Simulation summary

formula  space group  system  method  remark  surface energy per unit area [J m-2]  measured
HfZrTiN3  Imm2, no. 44  (010) face, 6.7 Å film  PET-MAD-S 1.6 (machine-learned potential)  -  1.42  -
Zr2CN  R-3m  (11-20) surface, 4.9 Å film  MACE-MPA-0 (machine-learned potential)  -  3.02  -
rock-salt PbTe  Fm-3m, no. 225  (001) face, 13.1 Å film  PET-MAD-S 1.6 (machine-learned potential)  -  0.19  -
rutile MoO2  P42/mnm, no. 136  (001) face, 6.4 Å film  DFT (PBEsol)  -  1.19  -
BaCd2Sb2  P-3m1, no. 164  (10-11) face, 7.3 Å film  PET-OMat-S (machine-learned potential)  -  0.22  -
corundum-type In2O3  -  (0001) face, 7.3 Å film  MACE-MPA-0 (machine-learned potential)  -  1.07  -
Sn3Te2  P21/m, no. 11  (010) face, 6.0 Å film  MACE-MPA-0 (machine-learned potential)  -  0.17  -
tetragonal CsO2  -  (001) face, 14.3 Å film  DFT (PBEsol)  -  0.11  -
Cs2O  Pnnm, no. 58  (001) face, 10.5 Å film  DFT (PBEsol)  -  0.28  -
chalcopyrite AgGaS2  I-42d  (110) surface, 8.2 Å film  DFT (PBEsol)  doubtful: it includes the strain energy of another functional's geometry  0.43  -
Ca4PAsI2  C2/m, no. 12  (010) face, 6.5 Å film  DFT (LDA)  doubtful: it includes the strain energy of another functional's geometry  0.90  -
TiWC  P3m1, no. 156  (11-20) face, 4.5 Å film  DFT (PBE)  -  3.17  -
ZrTiSi2  Pmn21, no. 31  (100) face, 7.5 Å film  WC  doubtful: it includes the strain energy of another functional's geometry  2.10  -
GaAlN2  Pmn21, no. 31  (100) face, 6.3 Å film  PET-OMAD-S+D3(BJ) (machine-learned potential)  -  2.51  -
GeSiO4  P-421m, no. 113  (100) face, 6.5 Å film  PBEsol+D3  doubtful: it includes the strain energy of another functional's geometry  1.45  -
RuFe2  Fmmm, no. 69  (001) face, 12.4 Å film  DFT (PBE)  -  2.50  -
θ-Al2O3  C2/m  (100) surface, 17.4 Å film  DFT (LDA)  doubtful: it includes the strain energy of another functional's geometry  0.95  Al2O3 (phase not stated): mean surface energy = 0.905 J/m² (polycrystal)
L12 HfRh3  -  (111) face, 4.5 Å film  optB86b-vdW  doubtful: it includes the strain energy of another functional's geometry  2.47  -
KF  Fm-3m, no. 225  (110) face, 20.6 Å film  DFT (PBE)  doubtful: it includes the strain energy of another functional's geometry  0.40  -
Cd2AsBr  P3m1, no. 156  (11-20) face, 9.0 Å film  DFT (PBE)  -  0.12  -
GaAlO3  R3c  (11-20) surface, 9.8 Å film  DFT (PBEsol)  -  1.84  -
CdZn2S2Se  Imm2, no. 44  (100) face, 7.9 Å film  AM05  doubtful: it includes the strain energy of another functional's geometry  0.38  -
WMoN2  Pnnm, no. 58  (100) face, 7.4 Å film  DFT (PBEsol)  doubtful: it includes the strain energy of another functional's geometry  2.43  -
CoPd3Ni2  C2/m  (100) surface, 19.2 Å film  DFT (LDA)  -  1.86  -